Zn$_{5}$Pd$_{6}$Y (010) surface (Cmmm), film 12.3 angstroms in thickness by HSE06 (remark: doubtful: it includes the strain energy of another functional's geometry) -> surface energy 1.35 J/m²
ZnCaGe (11$\bar{2}$0) surface (P$\bar{6}$m2), film 6.3 angstroms in thickness by r2SCAN (remark: doubtful: it includes the strain energy of another functional's geometry) -> surface energy 1.19 J/m²
ZnMgO$_{2}$ (001) surface (I4$_{1}$/amd), film 6.4 angstroms in thickness by r2SCAN -> surface energy 0.94 J/m²
BiZrHf (110) surface (I4mm), film 13.2 angstroms in thickness by HSE06 (remark: doubtful: it includes the strain energy of another functional's geometry) -> surface energy 1.33 J/m²
Sn$_{3}$InLa$_{3}$ (100) surface (C2/m), film 11.4 angstroms in thickness by r2SCAN+D3(BJ) -> surface energy 0.88 J/m²
Sr2PdZn (R3m), (11-20) surface, 6.6 Å film by SevenNet-0 (machine-learned potential) -> surface energy 0.42 J/m²
Ag$_{2}$Y$_{3}$Si$_{4}$ (010) surface (C2/m), film 8.4 angstroms in thickness by PET-OMat-S (machine-learned potential) -> surface energy 1.13 J/m²
Au$_{4}$Er (101) surface (I4/m), film 3.5 angstroms in thickness by PBEsol -> surface energy 1.23 J/m²
W$_{3}$VCN$_{3}$ (11$\bar{2}$0) surface (P3m1), film 5.7 angstroms in thickness by PBEsol -> surface energy 2.87 J/m²
ZnBaSi (11$\bar{2}$0) surface (P6$_{3}$/mmc), film 8.6 angstroms in thickness by r2SCAN -> surface energy 0.78 J/m²
YAgOSe (R-3m), (11-20) surface, 5.9 Å film by SevenNet-l3i5 (machine-learned potential) (remark: doubtful: the cells may differ in a second way, such as a distortion that only some of them made, so their differences needn't come from the stated change) -> surface energy 0.54 J/m²
In$_{2}$Ir$_{2}$Sr (100) surface (P4/nmm), film 4.5 angstroms in thickness by r2SCAN -> surface energy 0.79 J/m²